* Ta(NH)I2 adsorbed on (10-11)-oriented ε-TaN terminated by nitrogen atoms: rev-vdW-DF2 d(N–H) in the adsorbate 1.03 Å
* Mo(HCl)(NH)Cl on Mo/N-terminated β-Mo2N(001): rev-vdW-DF2 (remark: some starts fell apart, so it may be short-lived) d(N–H) in the adsorbate 1.02 Å
* adsorbed Hf(NH)Cl on Hf/N-terminated HfN(100): rev-vdW-DF2 d(N–H) in the adsorbate 1.02 Å
* adsorbed Ti(NH)Cl on N/Ti-terminated TiN(100): rev-vdW-DF2 d(N–H) in the adsorbate 1.02 Å